The (001) face of Ba₂Se₃ (space group P-1, No. 2) (slab thickness = 19.5 Å) was studied in r2SCAN meta-GGA, where its average distance from each atom to its closest neighbor equals 2.930 Å, its geometric slab thickness excluding atomic radii equals 17.41 Å and its shortest interatomic distance d_min equals 2.464 Å.

Within r2SCAN+rVV10, MnNi₄Ge (space group C2/m, No. 12) is found to have a magnetic moment per atom of 0.79 μB/atom.

Within r2SCAN+D3(BJ), a Sb dopant on a Se site (Sb_Se) (site 2 of 3) in Cd₂Zn₄S₃Se₃ (space group Pm, No. 6) (on 1 of 6 sublattice sites) is found to have a substitution energy of 2.56 eV.

Within r2SCAN meta-GGA, Ir₂NiO₆ (space group P4₂/mnm, No. 136) is found to have a cell volume per atom of 10.2 Å3/atom.

AlAsO4 (space group Cmmm) was studied in HSE06 hybrid DFT (remark: doubtful: it includes the strain energy of another functional's geometry), where its enthalpy of formation equals -2.08 eV per atom. Measurements on AlAsO4 (P3121) find a formation enthalpy of -1431.1 kJ/mol, or -2.4721 eV/atom (298.15 K).

Within r2SCAN+rVV10, the (100) face of ScNi₂B₂C (space group I4/mmm, No. 139) (slab thickness = 6.7 Å) is found to have a work function of 4.46 eV.

The (110) face of Sc₄RhGa₃ (space group P4/mmm, No. 123) (slab thickness = 7.0 Å) was studied in r2SCAN meta-GGA, where its average distance from each atom to its closest neighbor equals 2.823 Å, its geometric slab thickness excluding atomic radii equals 4.924 Å and its shortest interatomic distance d_min equals 2.611 Å.

Within r2SCAN+D3(BJ), a neutral I monovacancy (v_I) in Mg₂VI₆ (space group P-31m, No. 162) (27-atom supercell) is found to have a total spin magnetic moment of the cell of 10 Bohr magnetons and a maximum site-projected spin moment of 3.085 Bohr magnetons.